Calculated properties

formula; symmetry; theory; B_0 [GPa]
MgWSiO6; P312; r2SCAN; 261
AlGaZrGe; I-4m2; r2SCAN; 107